Calculated properties

1. Ru3Ir (Pmm2), lattice parameters set to Ru3Ni values: PBEsol ρ(300 K) 5.2 uOhm cm